Simulation summary

Task: estimate the LDA result for Sr$_2$ZrTiO$_6$ (Fm$\bar{3}$m, no. 225) (remark: doubtful: the cell and its end members may not have kept one structure).
Answer: energy of mixing from SrTiO3 and SrZrO3 in the Pm-3m structure 0.941 meV/atom